DFT results

DFT-r2SCAN run on amorphous In2O3 (a-In2O3), In atom (neighbours O at 2.13, 2.15, 2.16 and 2.17 Å; H at 1.89 Å; nearest metal In at 3.25 Å; 1.89 Å from the defect) at an O vacancy holding two H (charge 0; as two H on metals; the missing O was bonded to 4 In; nearest metals In at 2.1 Å, In at 2.4 Å, In at 2.7 Å, In at 2.8 Å and In at 3.5 Å) (remark: such values missed their lab check, which had only other elements; a learned potential made the glass; includes a lasting rearrangement of the glass) finished: C_Q (e²qQ/h) of ¹¹⁵In = 232 MHz, quadrupole asymmetry parameter η = 0.35
DFT-r2SCAN run on amorphous In-Zn oxide (In:Zn = 1:1), In atom (bonded to 5 O at 2.06 to 2.16 Å), defect-free, quenched sample 2 (remark: such values missed their lab check, which had only other elements; a learned potential made the glass) finished: C_Q (e²qQ/h) of ¹¹⁵In = 81 MHz, quadrupole asymmetry parameter η = 0.69
DFT-r2SCAN run on low-density amorphous structure of InGaZnO4 at 5.24 grams per cubic centimetre, In atom (bonded to 5 O; 3.52 Å from the defect) at an O vacancy (charge +2; the missing O was bonded to 1 In, 1 Ga and 1 Zn; nearest metals In at 2.2 Å, Zn at 2.7 Å, Ga at 2.8 Å, Zn at 3.0 Å and Zn at 3.2 Å) (remark: such values missed their lab check, which had only other elements; a learned potential made the glass; the sign means little, as η is near 1) finished: C_Q (e²qQ/h) of ¹¹⁵In = 148 MHz, quadrupole asymmetry parameter η = 0.92
DFT-r2SCAN run on amorphous In-Zn oxide (In:Zn = 5:1), In atom (bonded to 6 O; 3.56 Å from the defect) at interstitial H (charge -1; as a hydroxyl; nearest metals In at 2.7 Å, In at 2.8 Å, In at 2.8 Å, In at 2.8 Å and In at 2.9 Å) (remark: such values missed their lab check, which had only other elements; a learned potential made the glass; metals trap two of the electrons, and in HSE06 such forms are almost never as stable as charge +1; includes a lasting rearrangement of the glass) finished: C_Q (e²qQ/h) of ¹¹⁵In = 267 MHz, quadrupole asymmetry parameter η = 0.73
DFT-r2SCAN run on In-Ga-Zn oxide (amorphous, 2:1:1 metal atomic ratio), In atom (with a share of the trapped electrons; neighbours O at 2.18, 2.26, 2.35 and 2.46 Å; nearest metal Zn at 2.60 Å; 4.01 Å from the defect) at interstitial H (charge -1; as a hydroxyl; nearest metals In at 2.5 Å, Zn at 2.5 Å, In at 2.6 Å, In at 2.6 Å and Zn at 2.7 Å) (remark: such values missed their lab check, which had only other elements; a learned potential made the glass; metals trap two of the electrons, and in HSE06 such forms are almost never as stable as charge +1) finished: C_Q (e²qQ/h) of ¹¹⁵In = -413 MHz, quadrupole asymmetry parameter η = 0.29
HSE06 on r²SCAN geometries run on In-Ga-Zn oxide (amorphous, 3:1:2 metal atomic ratio), In atom (bonded to 6 O at 2.06 to 2.58 Å), defect-free, quenched sample 7 (remark: such values missed their lab check, which had only other elements; a learned potential made the glass; the sign means little, as η is near 1) finished: C_Q (e²qQ/h) of ¹¹⁵In = 308 MHz
LAK on r²SCAN geometries run on In-Ga-Zn oxide (amorphous, 10:1:1 metal atomic ratio), In atom (with a share of the trapped electrons; neighbours O at 2.08, 2.16, 2.30 and 2.34 Å; nearest metal Ga at 3.25 Å; 1.74 Å from the defect) at an O vacancy (charge 0; the missing O was bonded to 4 In; nearest metals In at 1.7 Å, In at 2.3 Å, In at 2.6 Å, In at 2.7 Å and Ga at 3.4 Å) (remark: such values missed their lab check, which had only other elements; a learned potential made the glass; it may ionize in a larger cell; the sign means little, as η is near 1) finished: C_Q (e²qQ/h) of ¹¹⁵In = 193 MHz, quadrupole asymmetry parameter η = 0.93
HSE06 on r²SCAN geometries run on amorphous ternary oxide containing indium and gallium in a mole ratio of 3 to 1, In atom (bonded to 5 O and 1 H; to 6 O without the defect; 2.23 Å from the defect) at an O vacancy holding one H (charge +1; as H on metal; the missing O was bonded to 3 In and 1 Ga; nearest metals In at 2.0 Å, In at 2.2 Å, In at 2.3 Å, Ga at 2.9 Å and In at 3.7 Å) (remark: such values missed their lab check, which had only other elements; a learned potential made the glass) finished: C_Q (e²qQ/h) of ¹¹⁵In = -131 MHz